Nb2Se3 in P21/m by r²SCAN, for the best-conducting or the mean polarisation -> lowest plasmon energy for the most conductive or the average polarisation 21.43 eV